DFT results

Ge dangling bond (backed by two Ge and one Si) with added SH near the interface of SiO2 on relaxed Si0.25Ge0.75(001), Si₀.₂₅Ge₀.₇₅ side of interface 2, d = 0.5 Å by TASK (remark: one site in one model; shallow levels aren't counted; a lower structure may be missing; its depth differs with its charge) -> charge state with the lowest formation energy at every Fermi level in the Si₀.₂₅Ge₀.₇₅ gap 0.00 e